Calculated properties

crystal; space group; case; experimental value; functional; remark; result
As₂In₃P; Imm2; -; -; PET-OMAD-S (machine-learned potential); -; "shear modulus (Hill average) 27.24 GPa; Young's modulus (Hill average) 70.35 GPa; Poisson's ratio (Hill average) 0.291; Vickers hardness (empirical estimate) 4.113 GPa; longitudinal speed of sound in a polycrystal 4.165 km/s; transverse speed of sound in a polycrystal 2.260 km/s"
hcp Li; -; -; a = 3.111 Å (hexagonal); PBEsol; doubtful: the k-mesh, or the interpolation on it, may be too coarse; "mean distance to the nearest neighbour 3.026 Å; lattice constant a 3.026 Å; lattice constant c 5.066 Å"
MoSi₄TiV₂; Pm; -; -; SG4; doubtful: it includes the strain energy of another functional's geometry; formation energy -0.58 eV per atom
Ba₂H₂Se; P3̄m1; -; -; LDA; -; "elastic constant C13 26.18 GPa; elastic constant C33 64.45 GPa; elastic constant C44 21.60 GPa; Poisson's ratio (Hill average) 0.276; longitudinal speed of sound in a polycrystal 3.695 km/s; transverse speed of sound in a polycrystal 2.055 km/s"
Cd₃Mg₂S₃Se₂; Cm; -; -; PET-OMat-S (machine-learned potential); -; "transverse speed of sound in a polycrystal 2.061 km/s; elastic Debye temperature 231.7 K"
HfNTa₂; P4/nmm; -; -; PET-OMat-S (machine-learned potential); -; lowest optical phonon at the zone centre (negative if imaginary) 73.64 cm⁻¹
shcherbinaite (O₅V₂); -; biaxial ε_∥ = -3%, (100) plane; unstrained O5V2 (Pmmn): electronic permittivity = 4, refractive index = 2.42; r2SCAN; -; "lowest optical phonon at the zone centre (negative if imaginary) 56.67 cm⁻¹; mean electronic relative permittivity 5.222; long-wavelength refractive index (mean over directions) 2.285"
TiO2(B); C2/m; +1.5% shear strain between [001] and [010]; -; LDA; -; "energy relative to the unstrained cell 0.476 meV/atom; shear stress 0.882 GPa"
Co₂IrNb; P4/mmm; biaxial ε_∥ = +1.6%, (110) plane; -; LDA; -; volume 12.8 Å³ per atom
fct FePt; -; [100] axis strained uniaxially by +2%; -; PET-OMat-S (machine-learned potential); -; lowest optical phonon at the zone centre (negative if imaginary) 154.8 cm⁻¹
AuCl₆Cu; R3̄; -; -; PBEsol; -; "elastic constant C44 19.13 GPa; Poisson's ratio (Hill average) 0.268; longitudinal speed of sound in a polycrystal 3.149 km/s; transverse speed of sound in a polycrystal 1.772 km/s; elastic Debye temperature 210.0 K"
Ca₂HfP₃SbZr; Pm; -; -; rev-vdW-DF2; -; "density of states within about 0.4 eV of the Fermi level 0.199 states/eV per atom; energy of mixing from Ca2HfZrSb4 and Ca2HfZrP4 in the P2/m structure 46.83 meV/atom"
GaI₄In₂Na; P2/m; -; -; PBEsol; doubtful; hole mass (harmonic mean over directions) 0.206 m_e
AlLiS₂; R3̄m; -; -; r2SCAN+D4; -; formation energy -1.28 eV per atom
Sc3S2; R-3m; +1.2% uniaxial strain along [0001]; -; r2SCAN; -; "density of states within about 0.2 eV of the Fermi level 0.857 states/eV per atom; Drude plasma energy (mean over directions) 2.350 eV; Drude plasma energy (in the basal plane) 2.180 eV; Drude plasma energy (along c) 2.658 eV; resistivity times mean free path, ρλ (mean over directions) 22.04 10⁻¹⁶ Ω m²; resistivity times mean free path, ρλ (in the basal plane) 24.03 10⁻¹⁶ Ω m²"
F₆GaNb; P312; (0001) in-plane biaxial strain of +1.6%, no out-of-plane cell relaxation; -; HSE03; -; calculated smallest direct gap 4.109 eV
wurtzite AsB; -; [0001] axis strained uniaxially by -4.5%; unstrained AsB (F-43m): smallest direct gap = 4.12 eV (298 K, ellipsometry); mBJ; -; calculated smallest direct gap 2.218 eV
Ga2InAsS3; Cm; -; -; LDA; doubtful; hole mass (harmonic mean over directions) 0.625 m_e
GaPRu₂; P4/mmm; cell parameters taken from Ru₂AlP; -; r2SCAN; -; "resistivity from phonons at 300 K (in the basal plane) 5.553 μΩ cm; resistivity from phonons at 300 K (along c) 8.341 μΩ cm; electron-phonon coupling constant λ 0.241; electrons' mean free path at 300 K 22.59 nm"
MgSe₂Zn; P4̄m2; 2 GPa; -; PBEsol+D3(BJ); -; volume 22.8 Å³ per atom
GaIn₃Te₄; R3m; -; -; r2SCAN+D3(BJ); -; hole mass (harmonic mean over directions) 0.185 m_e
Cd₂SSe₃Zn₂; Amm2; -; -; AK13; -; hole mass (harmonic mean over directions) 0.456 m_e
ClGa; Cmcm; [001] axis strained uniaxially by +1.6%; -; r2SCAN+D3(BJ); "doubtful: it relaxed to a cell whose proportions differ from the given one's by over 8%; without LO-TO splitting"; highest zone-center phonon frequency 322 cm⁻¹
HfCoPt2; P4/mmm; -; -; PBEsol; doubtful: it relaxed to a cell whose proportions differ from the given one's by over 8%; net magnetic moment 0.21 μB per atom
CGe₆Si; P3m1; -; -; GFN1-xTB (tight binding); -; density of states within about 0.2 eV of the Fermi level 0.158 states/eV per atom
Gd2Rh6BC; Fm-3m; -; -; PBEsol+SOC; -; "density of states within about 0.2 eV of the Fermi level 0.554 states/eV per atom; largest spin moment on one atom 6.758 μB; largest orbital moment on one atom, in size 0.026 μB"
GaIn₂N₄Y; Pmm2; -; -; PET-OMAD-S (machine-learned potential); -; formation energy -0.50 eV per atom
Ge₂HfLaNi₂; P3̄m1; -; -; r2SCAN; -; "density 8.827 g/cm³; mean distance to the nearest neighbour 2.601 Å; lattice constant a 4.173 Å; lattice constant c 7.236 Å; mean distance from the Hf site to its 12 nearest neighbours 2.776 Å"
Ti2WCu; Fm-3m; -; -; PBEsol; -; "lowest optical phonon at the zone centre (negative if imaginary) 169.2 cm⁻¹; electron-phonon coupling constant λ 0.315; electrons' mean free path at 300 K 5.920 nm"
Ti4Co3Cu; Pmmm; -; -; r2SCAN; doubtful; net magnetic moment 0.22 μB per atom
CdCu₂SeSnTe₃; Cm; [010] axis strained uniaxially by -1.5%; -; r2SCAN; -; "energy relative to the unstrained cell 1.225 meV/atom; uniaxial stress, positive in tension -0.911 GPa"
PdSeSr₂; R3̄m; -; -; PBEsol; -; mean electron effective mass 0.16 electron masses